Computed values

IrZn₈, film with its surfaces parallel to the (100) planes, thickness ≈ 8 Å, indexed as {110} in the underlying cubic cell, Hg substituted for the outermost Zn
functional: HISS+SOC
calculated energy band gap: 0.00 eV

Na3Ba3As2Bi [P-62m]
functional: HSE
calculated energy band gap: 1.26 eV

half-Heusler LiGaSi, (110)-oriented surface, 22.6-Å-thick slab
functional: HSE
remark: doubtful: so small a gap may close between the k-points
calculated energy band gap: 0.07 eV

Co₂Pt₂NiAl [C2/m], (010)-oriented surface, 7.4-Å-thick slab
functional: HSE
calculated energy band gap: 0.00 eV